Computed values

Task: estimate the r2SCAN+rVV10 result for the point defect As(Sb) in BiSbTe3 (P2/m) (alloy with ordered site occupancies).
Answer: distance from the As atom to its nearest neighbour, Te (charge 0) 2.78 Å and displacement of the As atom from the lattice site (charge 0) 0.03 Å

Q: What does r2SCAN on r2SCAN+rVV10 geometries give for a freestanding (112)-oriented tetragonal ZrO2 (P42/nmc) thin film with a thickness of 8 cation layers (top and bottom surfaces each with 1 O swapped for as many NH per 37 Å², Miller indices of the 3.6 × 3.6 × 5.2 Å cell) (remark: not checked against measurements; the bare film is only metastable)?
A: The energy change from the bare film (per O replaced by NH, taking up NH3 and giving off H2O, negative if favorable) is 0.969 eV.

Task: estimate the DFT-r2SCAN result for the point defect Hf(Si) in Mo3Si (Pm-3n) (remark: not checked against measurements).
Answer: solution energy (against bulk Hf and bulk Si) 2.24 eV

Task: estimate the r2SCAN+rVV10 result for the band of the O-H stretch of OH bonded to Hf (one mode per cell) at the reacting site before the step O-H* + MoF6 → O-MoF5* + HF on (-111) facet of monoclinic HfO2 hydroxylated to 2.3 terminal and 2.3 bridging OH sites per nm² (in-plane cell area of 1.3 nm²) (remark: such values missed their lab check in r2SCAN+rVV10; other bonds also changed, which the equation doesn't show).
Answer: harmonic wavenumber 3808 cm-1, anharmonic wavenumber (Morse estimate) 3622 cm-1 and harmonic wavenumber with D in place of H 2771 cm-1

Q: What does HISS give for Sn on Si's site next to interstitial Ni in diamond cubic Si (Fd-3m) (net spin 1 μB at charge +1 and 0 μB at charge 0) (remark: the pair isn't bound at some charges; such values missed their lab check)?
A: The emission width at 0 K (electron capture at charge +1) is 0.12 eV and the emission width at 0 K (hole capture at charge 0) is 0.13 eV.

Task: estimate the DFT-r2SCAN result for an O atom (bonded to 1 Ga and 2 Zn; 2.75 Å from the defect) at interstitial H (charge +1; as a hydroxyl; nearest metals Ga at 2.3 Å, Zn at 2.6 Å, Zn at 2.6 Å, Ga at 3.1 Å and Zn at 3.1 Å) in gallium zinc oxide (amorphous, 2 Ga per 1 Zn) (remark: such values missed their lab check; a learned potential made the glass).
Answer: quadrupole coupling C_Q of ¹⁷O -5.34 MHz and field-gradient asymmetry η 0.83

Task: estimate the HSE06 on r2SCAN geometries result for an O atom (bonded to 3 Ga; 2.69 Å from the defect) at interstitial H (charge -1; as a hydroxyl; nearest metals Ga at 2.2 Å, Ga at 2.3 Å, Ga at 2.3 Å, Ga at 2.6 Å and Ga at 2.7 Å) in indium gallium oxide (amorphous, 1 In per 5 Ga) (remark: such values missed their lab check; a learned potential made the glass; metals trap two of the electrons, and in HSE06 such forms are almost never as stable as charge +1; includes a lasting rearrangement of the glass).
Answer: quadrupole coupling C_Q of ¹⁷O 6.04 MHz

Q: What does optB88-vdW//rev-vdW-DF2 give for the reaction Ir(cod)(Cp)* → Ir(cod)* + (Cp)* on Ir(111) precovered with 5.6 NH per nm² (1.61 nm² cell, cod: 1,5-cyclooctadiene) (remark: the same calculation in rev-vdW-DF2 missed its lab check on clean surfaces' barriers; the layer has a lower arrangement that the search missed; the search may have missed a lower arrangement of the layer; the saddle is mainly another motion than the bond's breaking; it binds differently on the clean surface; the clean surface's value is doubtful)?
A: The energy of the transition state less that on the clean surface, both relative to the gas is 0.76 eV.

Q: What does RPBE at r2SCAN's lattice give for B on C's site next to B on Si's site in 4H-SiC (P63mc) (4H polytype, charge 0, Cs symmetry)?
A: The mean distance from B to 3 C neighbours (for the defect's B nearest to C) is 1.640 Å and the mean distance from B to 3 Si neighbours (for the defect's B nearest to Si) is 1.930 Å.

Q: What does r2SCAN molecular dynamics give for the recoil ejection of Cl from the surface of H-terminated Si0.5Ge0.5(100)-(2×1), one H per dimer atom, with Cl replacing H at 1.6 nm⁻² (one trajectory with 4.993 eV imparted along the outward normal to the topmost atom, Cl, held to the surface by 1 Cl-Si bond, 1.22 nm² surface cell at 0 K)?
A: The kinetic energy of the Cl along the normal (at 10.19 fs) is 4.09 eV, the kinetic energy of the Cl along the normal (at 22.5 fs) is 2.80 eV, the kinetic energy of the Cl along the normal (at 35.7 fs) is 1.87 eV, the kinetic energy of the Cl along the normal (at 53.3 fs) is 1.12 eV and the kinetic energy of the Cl along the normal (at 77.5 fs) is 0.74 eV.

Q: What does B2GP-PLYP-D3(BJ)//ωB97X-D3(BJ) give for the gas-phase dissociative ionization e⁻ + As(NH2)(OtBu)2 → As(NH2)(OtBu) + OtBu⁺ (rearranged) + 2 e⁻ (remark: not checked against measurements)?
A: The thermochemical threshold energy at 0 K is 9.14 eV.

Q: What does DFT-r2SCAN give for Ga on Al's site next to interstitial H in α-Al2O3 (R-3c) (net spin 1 μB at charge -2 and 0 μB at charge -3, in a metastable form at charge -2) (remark: it has rearranged away from the named sites; the pair isn't bound at some charges; such energies were too low in their lab check)?
A: The vertical photoionization energy (electron release from charge -3) is 2.46 eV and the vertical emission energy if radiative (hole capture at charge -3) is 4.69 eV.